Computed values

Ti2PdTe3Se3 (space group R3)
functional: r²SCAN+rVV10
theoretical density: 6.100 g/cc
average distance from each atom to its closest neighbor: 2.563 Å
cell parameter a: 6.321 Å
c: 19.39 Å
avg. NN distance at the Ti site (6 neighbors): 2.657 Å